DFT results

Ni1 O6 S1 Sr1 (P312, trigonal); GW (G0W0@PBE); calculated direct band gap: 2.404 eV